First-principles data

formula  space group  method  result  experimental value
Ba4Al2O7  P63/mmc  GGA-PBEsol  ρ_calc 4.71 g/cm3; ΔE vs. competing phases 195 meV per atom  -
BeSnSb2  I-42d  r²SCAN+rVV10  ρ_calc 5.54 g/cm3; ΔE vs. competing phases -18 meV per atom; E_coh 3.26 eV atom⁻¹  -
AlTiBO5  P21/c  r²SCAN+U  ρ_calc 3.78 g/cm3; ΔE vs. competing phases 8 meV per atom  -
Ti2OTe2  I4/mmm  r²SCAN+D4  ρ_calc 5.37 g/cm3; ΔE vs. competing phases -24 meV per atom  -
Sc3B4O  R-3m  r2SCAN meta-GGA  ρ_calc 3.93 g/cm3; ΔE vs. competing phases 1 meV per atom; E_coh 6.47 eV atom⁻¹; total density of states (TDOS) at E_F 0.24 per eV per atom  -
Ge6W8Mo3As6Te5Se2S15  P3  r²SCAN+rVV10  ρ_calc 6.67 g/cm3; ΔE vs. competing phases 45 meV per atom; E_coh 4.78 eV atom⁻¹  -
BiNiO3  Pnma  r²SCAN+U  ρ_calc 8.53 g/cm3  -
Na4(CN)2(CN2)  I-42d  r2SCAN meta-GGA  ρ_calc 1.85 g/cm3; ΔE vs. competing phases 171 meV per atom; E_coh 4.56 eV atom⁻¹  -
Hf4Zr6Ir9AuGe2Sb8  Cm  r²SCAN+rVV10  ρ_calc 11.57 g/cm3; ΔE vs. competing phases 19 meV per atom; E_coh 6.50 eV atom⁻¹  -
MgZnNBr  Pna21  r2SCAN meta-GGA  ρ_calc 3.98 g/cm3; ΔE vs. competing phases 30 meV per atom; E_coh 3.20 eV atom⁻¹  -
MnFe8Rh3  Pmmm  r2SCAN meta-GGA  ρ_calc 8.76 g/cm3; ΔE vs. competing phases 46 meV per atom; E_coh 4.88 eV atom⁻¹; total density of states (TDOS) at E_F 0.47 per eV per atom  -
Pt5InBi  P4/mmm  r2SCAN meta-GGA  ρ_calc 16.94 g/cm3; ΔE vs. competing phases 56 meV per atom; E_coh 5.00 eV atom⁻¹; total density of states (TDOS) at E_F 0.32 per eV per atom  -
Sc2W3O12  P213  r2SCAN meta-GGA  ρ_calc 4.18 g/cm3; ΔE vs. competing phases 6 meV per atom; E_coh 6.67 eV atom⁻¹  Sc2W3O12 (Pbcn): density 4.49 g/cm³
Zr2PTe2  R-3m  r²SCAN+D4  ρ_calc 6.12 g/cm3; ΔE vs. competing phases -22 meV per atom; total density of states (TDOS) at E_F 0.33 per eV per atom  -
GeS2F12  Pnnm  r²SCAN+rVV10  ρ_calc 2.91 g/cm3; E_coh 3.49 eV atom⁻¹  -
Sc4O5  I4/m  r2SCAN meta-GGA  ρ_calc 4.13 g/cm3; ΔE vs. competing phases 89 meV per atom; E_coh 6.85 eV atom⁻¹; total density of states (TDOS) at E_F 0.33 per eV per atom  -
ZnTl2SiP4  I-42m  r2SCAN meta-GGA  ρ_calc 5.69 g/cm3; ΔE vs. competing phases 144 meV per atom; E_coh 3.07 eV atom⁻¹  -
RbGeI3  R3m  r²SCAN+rVV10  ρ_calc 2.65 g/cm3; ΔE vs. competing phases 166 meV per atom; E_coh 2.57 eV atom⁻¹  -
MgTi2ZnAl4  Pmmm  r2SCAN meta-GGA  ρ_calc 3.84 g/cm3; E_coh 3.72 eV atom⁻¹; total density of states (TDOS) at E_F 0.321 per eV per atom  -
Ba3Al2ThO8  Pc  r2SCAN meta-GGA  ρ_calc 6.28 g/cm3; ΔE vs. competing phases 28 meV per atom; E_coh 6.34 eV atom⁻¹  -
Sr2AuSi3  Fmmm  r2SCAN meta-GGA  ρ_calc 5.36 g/cm3; ΔE vs. competing phases -79 meV per atom; E_coh 4.19 eV atom⁻¹; total density of states (TDOS) at E_F 0.11 per eV per atom  -
Ra3GaN3  P63/m  r2SCAN meta-GGA  ρ_calc 7.42 g/cm3; ΔE vs. competing phases -16 meV per atom; E_coh 3.59 eV atom⁻¹  -
MgIn2O4  R3m  r2SCAN meta-GGA  ρ_calc 5.81 g/cm3; ΔE vs. competing phases 100 meV per atom; E_coh 4.62 eV atom⁻¹  -
Zr8Tc  C2/m  r2SCAN meta-GGA  ρ_calc 6.88 g/cm3; ΔE vs. competing phases 18 meV per atom; E_coh 5.83 eV atom⁻¹; total density of states (TDOS) at E_F 0.95 per eV per atom  -
PdIBr  R-3  r2SCAN meta-GGA  ρ_calc 4.94 g/cm3; ΔE vs. competing phases 55 meV per atom; E_coh 2.54 eV atom⁻¹  -
CdNiPtO4  P4122  r²SCAN+U  ρ_calc 8.43 g/cm3; ΔE vs. competing phases -11 meV per atom  -
NaBiSe2  C2/c  r²SCAN+rVV10  ρ_calc 6.13 g/cm3; ΔE vs. competing phases 32 meV per atom; E_coh 3.10 eV atom⁻¹  NaBiSe2 (NaCl type, disordered cations, Fm-3m): density 6.4 g/cm³ (powder, pycnometer)
Ca2Ge3F15  P1  r²SCAN+rVV10  ρ_calc 3.66 g/cm3; ΔE vs. competing phases 7 meV per atom; E_coh 4.66 eV atom⁻¹  -
PbBi4Se  P3m1  r²SCAN+rVV10  ρ_calc 9.19 g/cm3; ΔE vs. competing phases 60 meV per atom; E_coh 2.83 eV atom⁻¹; total density of states (TDOS) at E_F 0.03 per eV per atom  -
NdCr19O48  P1  r²SCAN+U  ρ_calc 3.25 g/cm3; ΔE vs. competing phases 11 meV per atom  -
YGeSi  Cmcm  rev-vdW-DF2  ρ_calc 5.09 g/cm3; ΔE vs. competing phases 42 meV per atom; total density of states (TDOS) at E_F 0.43 per eV per atom  -
AgScSe2  I41/amd  r2SCAN meta-GGA  ρ_calc 5.80 g/cm3; ΔE vs. competing phases 63 meV per atom; E_coh 4.21 eV atom⁻¹  AgScSe2 (orthorhombic, AgErSe2 type, P212121): density 5.33 g/cm³ (X-ray density)